DFT results

Crystal & Case & Functional & Remark & H − H(separated reactants) at 298 K [kJ/mol] \\
\hline
the product complex of the gas-phase protolysis Hf(N(CH3)2)3Cp + HI → Hf(N(CH3)2)2CpI + HN(CH3)2 & singlet & PBE0-D3(BJ)//ωB97X-D3(BJ) & not checked against measurements & -143.3 \\
the reactant complex of the gas-phase protolysis PtF5I + HI → PtF4I2 + HF & triplet & r2SCAN-D4//ωB97X-D3(BJ) & not checked against measurements; strong spin-orbit coupling is left out & -36.7 \\
the reactant complex of the gas-phase abstraction ZrF4 + SiCl3 → ZrF3 + SiCl3F & doublet & PW6B95-D3(BJ)//ωB97X-D3(BJ) & not checked against measurements & -20.8 \\
complex between the products Rh(PH$_{2}$)(CO)$_{2}$ and CH$_{3}$CHCH$_{2}$ of the gas-phase Rh(CH$_{2}$CHCH$_{2}$)(CO)$_{2}$ + PH$_{3}$ protolysis & spin multiplicity 1 & ωB97M-V//ωB97X-D3(BJ) & not checked against measurements & -35.6 \\
the product complex of the gas-phase protolysis Zr(N(CH3)2)4 + HCOOH → Zr(N(CH3)2)3(HCOO) + HN(CH3)2 & singlet & PW6B95-D3(BJ)//ωB97X-D3(BJ) & not checked against measurements & -180.6 \\
the product complex of the gas-phase ligand exchange GeH2(CH3)2 + Al(CH3)3 → GeH(CH3)3 + AlH(CH3)2 & singlet & PW6B95-D3(BJ)//ωB97X-D3(BJ) & not checked against measurements & -22.2 \\
exit-channel complex of the gas-phase WH$_{2}$(O)F$_{2}$ + AlH$_{3}$ → WH$_{3}$(O)F + AlH$_{2}$F ligand exchange & spin multiplicity 1 & PW6B95-D3(BJ)//ωB97X-D3(BJ) (ωB97X-V for some structures) & not checked against measurements & -241.0 \\
intermediate of the gas-phase ligand exchange Ir(cod)Cp + AlH3 → IrH(cod) + AlH2Cp & singlet, with both the old and the new bonds; cod: 1,5-cyclooctadiene & PBE0-D3(BJ)//ωB97X-D3(BJ) & not checked against measurements & -83.0 \\
the reactant complex of the gas-phase silylation MoI4 + SiHCl3 → Mo(SiCl3)I3 + HI & triplet & r2SCAN-D4//ωB97X-D3(BJ) & not checked against measurements & -6.2 \\
reactant complex of the gas-phase abstraction Cu(acac)2 + Cl → Cu(CH3C(O)CHC(CH2)O)(acac) + HCl & triplet; acac: acetylacetonate & r2SCAN-D4//ωB97X-D3(BJ) & not checked against measurements & -106.2 \\
reactant complex of the gas-phase protolysis Cu(hfac)(vtms) + CH3OH → Cu(CH3O)(vtms) + Hhfac & singlet; Hhfac: hexafluoroacetylacetone (enol), hfac: hexafluoroacetylacetonate, vtms: vinyltrimethylsilane, SiC5H12 & r2SCAN-D4//ωB97X-D3(BJ) & not checked against measurements & -32.7 \\
the reactant complex of the gas-phase abstraction HfI4 + SiCl3 → HfI3 + SiCl3I & doublet & PBE0-D3(BJ)//ωB97X-D3(BJ) & not checked against measurements; strong spin-orbit coupling is left out & -41.2 \\
the reactant complex of the gas-phase protolysis WO(CH3O)2Cl2 + CH3OH → WO(CH3O)3Cl + HCl & singlet & PW6B95-D3(BJ)//ωB97X-D3(BJ) & not checked against measurements & -51.7 \\
gas-phase adduct of RhF$_{6}$ with H$_{2}$O$_{2}$ preceding protonolysis to Rh(OOH)F$_{5}$ and HF & spin quartet & r2SCAN-D4//ωB97X-D3(BJ) & not checked against measurements & -166.3 \\
exit-channel complex of the gas-phase RuOF$_{4}$ + AlI$_{3}$ → RuOF$_{3}$I + AlFI$_{2}$ ligand exchange & spin multiplicity 1 & ωB97M-V//ωB97X-D3(BJ) & not checked against measurements & -216.8 \\
reactant complex (RC) for the ligand-exchange reaction WOF$_{4}$ + Al(CH$_{3}$)$_{2}$Cl → WOClF$_{3}$ + Al(CH$_{3}$)$_{2}$F in the gas phase & spin multiplicity 1 & ωB97M-V//ωB97X-D3(BJ) (ωB97X-V for some structures) & not checked against measurements & -70.1 \\
intermediate in the gas-phase ligand-exchange reaction InF$_{3}$ + SiH$_{2}$I$_{2}$ → InF$_{2}$I + SiH$_{2}$FI & on the singlet surface but off the reaction path, with the old bonds as well as the new & r2SCAN-D4//ωB97X-D3(BJ) & not checked against measurements & -75.0 \\
exit-channel complex of the gas-phase Ga(CH$_{3}$)$_{2}$F + Al(CH$_{3}$)$_{3}$ → Ga(CH$_{3}$)$_{3}$ + Al(CH$_{3}$)$_{2}$F ligand exchange & spin multiplicity 1 & PBE0-D3(BJ)//ωB97X-D3(BJ) & not checked against measurements & -146.7 \\
complex between the products HfCl$_{4}$ and HF of the gas-phase HfCl$_{3}$F + HCl protolysis & spin multiplicity 1 & PW6B95-D3(BJ)//ωB97X-D3(BJ) & not checked against measurements & -4.3 \\
reactant complex of the gas-phase addition Mo((CH3)3CN)2Cl2 + BH3 → MoH(BH2NC(CH3)3)((CH3)3CN)Cl2 & spin multiplicity 1 & PW6B95-D3(BJ)//ωB97X-D3(BJ) & not checked against measurements & -78.8 \\
reactant complex of the gas-phase ligand exchange W((CH3)3CN)2(N(CH3)2)2 + AlH3 → WH((CH3)3CN)2(N(CH3)2) + AlH2(N(CH3)2) & spin multiplicity 1 & r2SCAN-D4//ωB97X-D3(BJ) & not checked against measurements & -147.8 \\
product complex of the gas-phase protolysis MoO2(acac)2 + HI → MoO2(acac)I + Hacac & singlet; Hacac: acetylacetone (enol), acac: acetylacetonate & r2SCAN-D4//ωB97X-D3(BJ) & not checked against measurements & -42.5 \\
exit-channel complex of the gas-phase Ta(CH$_{3}$)$_{2}$Cl$_{3}$ + Al(CH$_{3}$)$_{3}$ → Ta(CH$_{3}$)$_{3}$Cl$_{2}$ + Al(CH$_{3}$)$_{2}$Cl ligand exchange & spin multiplicity 1 & r2SCAN-D4//ωB97X-D3(BJ) & not checked against measurements & -64.3 \\
pre-reactive complex in the gas-phase insertion reaction of MoF$_{5}$ with SiF$_{2}$ to give Mo(SiF$_{3}$)F$_{4}$ & spin doublet & PW6B95-D3(BJ)//ωB97X-D3(BJ) & not checked against measurements & -63.9 \\